Computed values

Within PBEsol+SOC, ZrMn$_6$GaSi$_5$ (zirconium manganese gallium silicide) (space group P-6m2) is found to have a magnetic moment per atom of 0.77 μB/atom.
Ba$_4$RhP (barium rhodium phosphide) (space group C2/m) (-1.6% biaxial strain in the (001) plane) was studied in r2SCAN, where its largest P–ligand distance in the first coordination shell equals 3.146 Å and its out-of-plane strain normal to (001) equals 0.948 %.
Pt$_3$Ti$_2$S$_4$Se$_6$ (space group P3m1) was studied in rev-vdW-DF2, where its formation energy equals -0.76 eV per atom.
Within r2SCAN, Cs$_2$BaO$_2$ (cesium barium oxide) (space group P-1) is found to have a V/N of 29.9 Å^3/atom.